Computed values

[DFT (PBEsol)] tetragonal La-In-Al compound La₅InAl₄ (No. 123), Zn replacing Al (ZnAl) (site 2 of 2), 1 in 16: density of states within about 0.4 eV of the Fermi energy = 0.633 states/eV per atom
[r2SCAN meta-GGA] tetragonal dititanium carbide (No. 141), Cu replacing Ti (CuTi), 1 in 16: density of states within about 0.4 eV of the Fermi energy = 0.604 states/eV per atom
[DFT (PBEsol)] tetragonal Zr₃Ti₂N₅ (zirconium titanium nitride) (No. 139), neutral antisite Zr on the Ti sublattice (ZrTi), 50-atom cell, from the pure elements: defect formation enthalpy ΔH_f = -0.29 eV
[r²SCAN+rVV10] monoclinic tungsten dichloride dioxide (No. 9), two-dimensional (2D) nanosheet, 2 layers: mean nearest-neighbour distance = 1.973 Å, height difference Δz between the highest and lowest atoms = 11.53 Å, average layer-to-layer distance = 6.998 Å
[PET-OMAD-S (machine-learned potential)] orthorhombic Sc-Ir-Ag compound Sc₆IrAg₅ (No. 65), (010) facet, 21.4 Å film: E_surf = 1.14 J/m²
[rVV10] rhombohedral RhMn₃Te₈ (rhodium manganese telluride) (No. 166), two-dimensional (2D) nanosheet, 2 layers: magnetic moment per atom = 0.70 μ_B/atom
[MS2] tetragonal Pd₅HgP (palladium mercury phosphide) (No. 123), Au replacing Hg (AuHg), 1 in 4: density of states within about 0.4 eV of the Fermi energy = 0.482 states/eV per atom
[HSEsol] FeRu4CoAl6 (Amm2) (remark: not the ground state): density of states within about 0.4 eV of the Fermi energy = 0.211 states/eV per atom, spin polarisation in the vicinity of the Fermi level = -22.85 %, largest atomic spin magnetic moment = 3.181 Bohr magnetons
[HSE06 hybrid DFT] hexagonal La-Ir compound La₇Ir₃ (No. 186), neutral interstitial Ir (Irᵢ), 40-atom cell, Ir-rich (remark: doubtful: it includes the strain energy of another functional's geometry): defect formation enthalpy ΔH_f = -0.59 eV
[rev-vdW-DF2] monoclinic TaTe₄Cl (No. 15): mean interatomic distance between chlorine and its 2 nearest neighbouring atoms = 2.858 Å
[DFT (PBEsol)] tetragonal Ta-Ir-Cu compound TaIr₂Cu (No. 139), (100) facet, 7.9 Å film (remark: doubtful): density of states within about 0.2 eV of the Fermi energy = 0.752 states/eV per atom
[DFT (PBEsol)] monoclinic Ti-Ni-Al compound TiNi₂Al₅ (No. 10), In replacing Al (InAl) (site 3 of 4), 1 in 20: density of states within about 0.4 eV of the Fermi energy = 0.621 states/eV per atom
[DFT (PBEsol)] tetragonal neptunium tetrachloride (No. 141), (110) facet, 11.6 Å film: E_surf = 0.14 J/m²
[HISS] tetragonal Ca-Au-Bi compound CaAuBi₂ (No. 129): density of states within about 0.2 eV of the Fermi energy = 0.416 states/eV per atom
[DFT (PBEsol)] monoclinic scandium aluminate (No. 11): heat of formation = -3.33 eV per atom
[DFT (PBEsol)] PtNi2Cu3 (R-3m): compression modulus = 206 GPa
[N12-SX] UBiTe (P4/nmm), neutral Bi-on-U antisite, 24-atom cell: total magnetization of the cell = 17.09 Bohr magnetons, largest atomic spin magnetic moment = 2.622 Bohr magnetons
[DFT (PBEsol)] tetragonal Cs₂PtF₄Cl₂ (No. 139), (100) facet, 13.9 Å film: E_surf = 0.14 J/m²
[r2SCAN meta-GGA] tetragonal Ba-Mn-Ga compound BaMnGa₃ (No. 123), Al replacing Ga (AlGa), 1 in 18: total magnetization of the cell = 0.000 Bohr magnetons, largest atomic spin magnetic moment = 2.639 Bohr magnetons
[HSE06 hybrid DFT] MgCdSSe (Pm), Cl substituting for S (next to 3 Cd and 1 Mg), 1 in 8: calculated widest DOS gap near the Fermi level E_F = 2.312 eV, calculated E_LUMO − E_HOMO = 0.000 eV
[HSE06 hybrid DFT] monoclinic Rh₄Sn₃As (rhodium tin arsenide) (No. 6): density of states within about 0.4 eV of the Fermi energy = 0.309 states/eV per atom
[r²SCAN+D3(BJ)-ATM] orthorhombic Rh-Pt-In compound RhPt₃In (No. 63), (001) facet, 7.9 Å film: workfunction = 5.07 eV
[DFT (PBEsol)] Co-Pt-Ni-Al compound Co₂PtNi₂Al₅, film, in (101) orientation,, about 8 Å thick (on the ordered crystal's own axes), with Cu for the outermost Al: mean nearest-neighbour distance = 2.436 Å, height difference Δz between the highest and lowest atoms = 7.736 Å, nearest-neighbor distance between a substituted site and the rest of the film = 2.441 Å
[PET-OMat-S (machine-learned potential)] monoclinic Ta-V-Rh-Ni compound Ta₂VRh₃Ni₆ (No. 12): Voigt–Reuss–Hill shear modulus = 105.0 GPa, aggregate Young's modulus Y (VRH) = 271.8 GPa, highest Γ-point phonon frequency of the simulation cell = 254.1 cm⁻¹, enthalpy of mixing ΔH_mix from the P4/mmm end members VRhNi₂ and TaRhNi₂ = 6.309 meV/atom, Poisson's ratio (Voigt–Reuss–Hill average) = 0.294, longitudinal sound speed in the polycrystalline material = 5.580 km s⁻¹
[r2SCAN meta-GGA] tetragonal CsRbCd₂Sb₂ (cesium rubidium cadmium antimonide) (No. 99): cell length a = 4.943 Å, c-axis lattice parameter = 8.853 Å
[r2SCAN meta-GGA] monoclinic Al₂Si₂O₇ (No. 12), (010) facet, 8.1 Å film: electron affinity χ = 2.65 eV
[r2SCAN meta-GGA] tetragonal Mn-Fe-Co compound Mn₂Fe₅Co (No. 107), (100) facet, 5.9 Å film: magnetic moment per atom = 2.98 μ_B/atom
[LDA (VWN)] cubic Hf-Zr-Al compound HfZrAl₄ (No. 216), neutral Zr vacancy (VZr), 24-atom cell: density of states within about 0.4 eV of the Fermi energy = 0.423 states/eV per atom
[HSE03] cadmium oxide, film, in (110) orientation,, about 11 Å thick, with Mg for the outermost Cd: electron affinity χ = 3.89 eV
[DFT (PBEsol)] Ba2H2BrCl3 (Pm): transverse acoustic velocity v_T in polycrystalline form = 1.727 km s⁻¹, Debye temperature Θ_D from the average sound velocity = 197.9 K
[r2SCAN meta-GGA] L10 CoPt (No. 123), Pd replacing Pt (PdPt), 1 in 16: density of states within about 0.4 eV of the Fermi energy = 0.841 states/eV per atom, spin polarisation in the vicinity of the Fermi level = -64.32 %, total magnetization of the cell = 38.45 Bohr magnetons, largest atomic spin magnetic moment = 2.122 Bohr magnetons
[DFT-LDA] tetragonal BaYSe₂F (No. 123), neutral Y vacancy (VY), 30-atom cell, from the pure elements (remark: doubtful: it includes the strain energy of another functional's geometry): defect formation enthalpy ΔH_f = 8.87 eV